Computed values

compound & symmetry & system & functional & result \\
\hline
Rb$_2$PbO$_3$ & Cmc2$_1$ & - & HSE06+D3 & theoretical band gap E$_g$ 2.91 eV \\
HfCuGe & Pnma & (210) face & r2SCAN & r2SCAN E$_{ads}$(H$_2$O, molecular) -1.19 eV \\
CsAu$_2$Bi$_2$ & P2$_1$/m & (013) face & r2SCAN+rVV10 & work function Φ 3.46 eV \\
Ce$_3$Bi$_2$S & P-3m1 & - & r2SCAN & E$_{form}$ -1.42 eV per atom \\
B19 WIr & - & (011) face & r2SCAN & work function Φ 4.75 eV \\
Hf$_{24}$Si$_7$CO$_{64}$ & P-42m & - & r2SCAN & theoretical band gap E$_g$ 4.95 eV \\
Sc$_3$Zr$_5$N$_8$ & R-3m & compare: mixture & PBEsol against the same mixture relaxed again & energy above the competing phase assemblage at the GGA-PBEsol level 4 meV atom⁻¹ \\
Fe$_2$Zn$_{11}$ & I-43m & - & r2SCAN & E$_{form}$ 0.00 eV per atom \\
antimony(III) azide & P-1 & (111) face & r2SCAN+rVV10 & surface energy per unit area 0.20 J m⁻² \\
Hg$_2$SnSiP$_4$ & I-4 & - & r2SCAN+rVV10 & magnetic moment 0.00 μB per atom \\
LuSc3Mn4Si4 & Pm & - & r2SCAN & mass density 5.26 g/cm3; energy above the lowest-energy combination of other phases 2 meV atom⁻¹; cohesion energy 4.67 eV per atom; density of states at the Fermi level 0.61 per eV per atom \\
Tl$_2$CdGeTe$_4$ & I-42m & - & HSE06 & theoretical band gap E$_g$ 0.71 eV \\
La$_2$Si$_3$O$_9$ & P-1 & - & r2SCAN & compression modulus 38 GPa \\
CsGaP & Immm & - & r2SCANh & E$_{form}$ -0.49 eV per atom \\
D022 niobium trialuminide & - & - & r2SCAN, from the Fermi surface & direction-averaged plasma frequency 1.62 eV \\
Sm$_2$MgSe$_4$ & Fd-3m & (311) face & r2SCAN+rVV10 & surface energy per unit area 0.76 J m⁻² \\